Computed values

When the reaction P=O + NH3 → P(NH2)-OH of one molecule with one P=O bond in borophosphosilicate glass (Si28B6P4O75, B:P:Si = 3:2:14) (at one 1.45 Å bond picked for a low transition state, with the attacked P bonded to O at 1.45, O at 1.56, O at 1.57 and O at 1.58 Å, and the double bond's O to P at 1.45 Å, the 2nd of 2 such, in the product) is calculated with r2SCAN+rVV10 (remark: the glass is a bond-switching model), the atoms-in-molecules (AIM) charge on the P undergoing attack is 3.73 e, the Bader charge on the O atom of the double bond is -1.37 e, the Bader charge of the nitrogen from the molecule is -1.53 e and the net Bader charge on the transferring H is 0.63 e.

We ran r2SCAN+rVV10 on the reaction P-O + H2O → P-OH + H-O of one molecule with one P-O bond in PSG with a cation fraction P/(P + Si) of 1/9 (model Si32P4O74) (pristine network before the molecule arrives, at one representative 1.59 Å bond from the attacked P in its PO4 unit to the leaving O, which bridges 2 P at 133°) (remark: the glass is a bond-switching model) and found that its atoms-in-molecules (AIM) charge on the P undergoing attack is 3.78 e and its partial charge (Bader) on the leaving O is -1.57 e.